Simulation summary

Calculations on glassy Al₀.₈Mg₀.₁₄Zr₀.₀₆Ox with r2SCAN+rVV10 (remark: a learned potential made the glass) yield a mass density (ρ) of 3.288 g/cm^3, a Young's modulus (Y) of 143 GPa, a mean number of nearest neighbours around a cation of 4.66, a mean bond distance of 1.860 Å and a ΔE_f of -3.21 eV/atom.
Calculations on amorphous Al52Lu40Zr8 oxide with r2SCAN with HSE06's shift (remark: a learned potential made the glass) yield a calculated Tauc gap energy E_T of 5.48 eV and a refractive index at 633 nm of 1.845.
Calculations on glassy Al₀.₈Mg₀.₁₄Sr₀.₀₆Ox with r2SCAN+rVV10 (remark: a learned potential made the glass) yield a mass density (ρ) of 3.199 g/cm^3, a Young's modulus (Y) of 137 GPa, a mean number of nearest neighbours around a cation of 4.66, a mean bond distance of 1.909 Å and a ΔE_f of -3.20 eV/atom.
Calculations on glassy Ta₀.₄₅La₀.₃₇Hf₀.₁₈O₂.₀₄ with r2SCAN with HSE06's shift (remark: a learned potential made the glass) yield a calculated Tauc gap energy E_T of 4.99 eV and a refractive index at 633 nm of 2.084.
With r2SCAN with HSE06's shift, we obtain for glassy Sb₀.₄₂Se₀.₃₃Te₀.₂₅ (remark: a learned potential made the glass; this method failed a lab check: Tauc gap, between like materials) a calculated Tauc gap energy E_T of 0.957 eV.
With r2SCAN, we obtain for amorphous Fe71P17B12 (remark: a learned potential made the glass) a mass density (ρ) of 6.981 g/cm^3, an average CN of 11.9, a mean bond distance of 2.490 Å and a ΔE_f of -0.101 eV/atom.
With r2SCAN+rVV10, we obtain for glassy Ti₀.₆₂Zr₀.₂₄Al₀.₀₇Si₀.₀₇O₁.₉₇ (remark: a learned potential made the glass) a mass density (ρ) of 4.203 g/cm^3, a Young's modulus (Y) of 119 GPa, a mean number of nearest neighbours around a cation of 5.71, a mean bond distance of 1.975 Å and a ΔE_f of -3.35 eV/atom.
Calculations on glassy aluminum hafnium silicon oxynitride (Al₀.₅₉Hf₀.₂₆Si₀.₁₅O₀.₉₉₉N₀.₄₇) with r2SCAN with HSE06's shift (remark: a learned potential made the glass) yield a calculated Tauc gap energy E_T of 4.54 eV and a refractive index at 633 nm of 1.958.
Calculations on glassy Ge₀.₄₄Si₀.₂₃Te₀.₂Se₀.₁₃ with r2SCAN with HSE06's shift (remark: a learned potential made the glass; this method failed a lab check: Tauc gap, between like materials) yield a calculated Tauc gap energy E_T of 0.673 eV.
With r2SCAN+rVV10, we obtain for glassy Se₀.₆₇Ge₀.₂₁Sn₀.₁₂ (remark: a learned potential made the glass) a mass density (ρ) of 4.478 g/cm^3, a Young's modulus (Y) of 17.4 GPa, an average CN of 2.63, a mean bond distance of 2.445 Å and a ΔE_f of -0.230 eV/atom.
Calculations on glassy Zn₀.₄₈Sn₀.₃₉Zr₀.₁₃O₁.₅₂ with r2SCAN with HSE06's shift (remark: a learned potential made the glass) yield a refractive index at 633 nm of 2.072.
With r2SCAN with HSE06's shift, we obtain for glassy silicon zirconium lanthanum oxynitride (Si₀.₆₆Zr₀.₁₉La₀.₁₅O₁.₁₅N₀.₅₁₇) (remark: a learned potential made the glass) a calculated Tauc gap energy E_T of 4.18 eV and a refractive index at 633 nm of 1.917.
Calculations on glassy Sn₀.₅₁Ga₀.₃₉Zn₀.₁O₁.₇ with r2SCAN+rVV10 (remark: a learned potential made the glass) yield a mass density (ρ) of 6.032 g/cm^3, a Young's modulus (Y) of 127 GPa, a mean number of nearest neighbours around a cation of 5.29, a mean bond distance of 2.007 Å and a ΔE_f of -1.83 eV/atom.
Calculations on glassy Ta₀.₉₅Ti₀.₀₅Ox with r2SCAN (remark: a learned potential made the glass) yield a low-frequency dielectric constant of 20.0.
With r2SCAN with HSE06's shift, we obtain for glassy Se₀.₆₅Ge₀.₃₅ (remark: a learned potential made the glass; this method failed a lab check: Tauc gap, between like materials) a calculated Tauc gap energy E_T of 1.35 eV.
Calculations on glassy In₀.₅₇Zn₀.₂₆Sn₀.₁₁W₀.₀₆O₁.₅₁ with r2SCAN+rVV10 (remark: a learned potential made the glass) yield a mass density (ρ) of 6.668 g/cm^3, a Young's modulus (Y) of 105 GPa, a mean number of nearest neighbours around a cation of 5.37, a mean bond distance of 2.097 Å and a ΔE_f of -1.78 eV/atom.
With r2SCAN with HSE06's shift, we obtain for amorphous Ti50Si34Ta16 oxide (remark: a learned potential made the glass) a calculated Tauc gap energy E_T of 4.31 eV and a refractive index at 633 nm of 1.980.
With r2SCAN with HSE06's shift, we obtain for glassy Si₀.₅Ba₀.₂₅P₀.₂₅O₁.₈₈ (remark: a learned potential made the glass) a calculated Tauc gap energy E_T of 6.90 eV and a refractive index at 633 nm of 1.570.
Calculations on glassy Hf₀.₅₄Al₀.₂₈La₀.₁₈O₁.₇₇ with r2SCAN (remark: a learned potential made the glass) yield a low-frequency dielectric constant of 17.2.
With r2SCAN, we obtain for glassy Al₀.₅Sc₀.₃Si₀.₂O₁.₆ (remark: a learned potential made the glass) a calculated E_gap (incl. tail states) of 4.40 eV.
Calculations on glassy Se₀.₅₁Ge₀.₂₇Sb₀.₂₂ with r2SCAN+D3 (remark: a learned potential made the glass) yield a formation energy E_f of -0.123 eV/atom.
Calculations on amorphous B69Ca31 oxide with r2SCAN+rVV10 (remark: a learned potential made the glass) yield a mass density (ρ) of 2.568 g/cm^3, a Young's modulus (Y) of 61.2 GPa, a mean number of nearest neighbours around a cation of 4.31, a mean bond distance of 1.890 Å and a ΔE_f of -2.84 eV/atom.
Calculations on glassy Si₀.₅₇B₀.₂₄Al₀.₁₉O₁.₇₈ with r2SCAN (remark: a learned potential made the glass) yield a low-frequency dielectric constant of 4.41.
With r2SCAN, we obtain for glassy Se₀.₃₆Ge₀.₃₅Sb₀.₂₉ (remark: a learned potential made the glass) a low-frequency dielectric constant of 29.0.
With r2SCAN+rVV10, we obtain for glassy Sb₀.₃₇Se₀.₃₃Ge₀.₃ (remark: a learned potential made the glass) a mass density (ρ) of 5.331 g/cm^3, a Young's modulus (Y) of 29.9 GPa, an average CN of 3.06, a mean bond distance of 2.627 Å and a ΔE_f of -0.0162 eV/atom.
With r2SCAN, we obtain for amorphous Si80P13Ge7 oxide (remark: a learned potential made the glass) a low-frequency dielectric constant of 3.93.
With r2SCAN, we obtain for amorphous Ta61Al33Ti6 oxide (remark: a learned potential made the glass) a low-frequency dielectric constant of 14.1.
With r2SCAN+rVV10, we obtain for glassy silicon-carbon (11 at.% Si and 89 at.% C, 3.020 g/cm3) (remark: a learned potential made the glass) a Young's modulus (Y) of 486 GPa, an average CN of 3.67, a mean bond distance of 1.611 Å, a ΔE_f of 0.611 eV/atom and a mean normal stress (positive in compression) of 8.7 GPa.
Calculations on amorphous La61Y39 oxide with r2SCAN+rVV10 (remark: a learned potential made the glass) yield a mass density (ρ) of 5.746 g/cm^3, a Young's modulus (Y) of 81.1 GPa, a mean number of nearest neighbours around a cation of 6.09, a mean bond distance of 2.379 Å and a ΔE_f of -3.70 eV/atom.
Calculations on glassy Hf₀.₇₈Ba₀.₂₂Ox with r2SCAN with HSE06's shift (remark: a learned potential made the glass) yield a calculated Tauc gap energy E_T of 5.56 eV and a refractive index at 633 nm of 1.998.
With r2SCAN, we obtain for glassy Hf₀.₅₄Ge₀.₂₁Nb₀.₁₆Si₀.₀₉O₂.₀₈ (remark: a learned potential made the glass) a low-frequency dielectric constant of 14.3.
With r2SCAN, we obtain for glassy Si₀.₈₂Ge₀.₁Ca₀.₀₈Ox (remark: a learned potential made the glass) a low-frequency dielectric constant of 4.75.